Simulation summary

According to HISS, CaBa5 (#123) has a DOS near EF (about ±0.4 eV) of 1.231 states/eV per atom.
At the GGA-PBEsol level, Pb6S3SeTe2 (C2/m) (+1.8% shear strain between [010] and [100]) shows a lowest ω_opt(Γ) (< 0 if imaginary) of 26.59 1/cm.
According to PBEsol+D3, ordered AlP0.25As0.75 (#6) has a mean atomic volume of 22.3 Å³/atom.
At the GGA-PBEsol level, IrCu (R-3m) shows a mean atomic volume of 12.9 Å³/atom.